Computed values

1. grain-boundary Sc in fcc Ir, S11 (113)[1-10] symmetric tilt boundary, replacing Ir at the most open boundary site, coverage of one solute atom per 0.86 nm²: r2SCAN (remark: this method missed its lab check) impurity segregation energy with respect to the substitutional position in bulk Ir (negative = attractive) -0.28 eV
2. S at the coincidence boundary between Ir (111) and Ti (0001), substituting on the most compressed Ir site, one solute atom per 1.02 nm², matched at 16:13 surface cells, rotated by 13.9°, Ti strained by 2.7% and 2.7%: r2SCAN (remark: not checked against measurements; an idealized interface, with no sites tried inside the Ti; the interface's composition is only metastable; a lower structure may exist; a lower, rearranged form isn't counted) impurity segregation energy with respect to the substitutional position in bulk Ir (negative = attractive) -0.42 eV
3. interfacial Si in the Ir(111)/Ti-TiN(111) coincidence interface (Ti-terminated TiN), A = 1.02 nm² per solute, coincidence lattice of 16:13 surface meshes, azimuthal rotation 13.9°, TiN strained by 0.8% and 0.8%: r2SCAN (remark: not checked against measurements; an idealized interface, with no sites tried inside the TiN) energy change on moving the solute from a substitutional site in bulk Ir to the most stable segregation site -0.07 eV
4. interfacial Si in the Ir(111)/Ta-TaN(0001) coincidence interface (Ta-terminated TaN, WC structure type), A = 1.02 nm² per solute, coincidence lattice of 16:13 surface meshes, azimuthal rotation 13.9°, TaN strained by 2.7% and 2.7%: r2SCAN (remark: not checked against measurements; an idealized interface, with no sites tried inside the TaN) energy change on moving the solute from a substitutional site in bulk Ir to the most stable segregation site -0.16 eV
5. interfacial S in the Ir(111)/bcc-Ta(110) coincidence-lattice supercell, substituting on the most compressed Ir site, one solute atom per 0.77 nm², matched at 6:5 surface cells, rotated by 19.5°, Ta strained by 0.8% and -1.3%: r2SCAN (remark: not checked against measurements; an idealized interface, with no sites tried inside the Ta) impurity segregation energy with respect to the substitutional position in bulk Ir (negative = attractive) -0.60 eV
6. Th impurity at a coherent Ir(111)–Ru(0001) interface, substituted for Ir at a distance of 3.3 Å from the interface, solute areal density 1/(0.77 nm²), lattice-matched with 1:1 surface cells at a relative rotation of 0°, Ru lattice strained 0.5% and 0.5%: r2SCAN (remark: not checked against measurements; an idealized interface, with no sites tried inside the Ru) impurity segregation energy with respect to the substitutional position in bulk Ir (negative = attractive) 0.00 eV
7. Ir(111)/Si-terminated 3C-SiC(111) coincidence interface containing F, most open Ir site substituted (one solute per 0.77 nm²), 4:3 commensurate cells, misorientation 30°, SiC strains 1.9% and 1.9%: r2SCAN (remark: not checked against measurements; an idealized interface, with no sites tried inside the SiC; the solute relaxes over 1 Å off that site) impurity segregation energy with respect to the substitutional position in bulk Ir (negative = attractive) -1.74 eV